First-principles data

With DFT-PBEsol, we obtain for a substitutional W impurity at the Hf site (site 1 of 2) in MgHf₄Se₈ (space group R3̄m, no. 166) (1 in 8) a substitution energy of 3.49 eV.
Calculations on a substitutional Mo impurity at the Cr site (site 3 of 3) in Ba₅Cr₅O₁₄ (space group P3̄m1, no. 164) (1 in 5) with TASK (remark: not the ground state) yield a largest spin moment on one atom of 3.053 μB.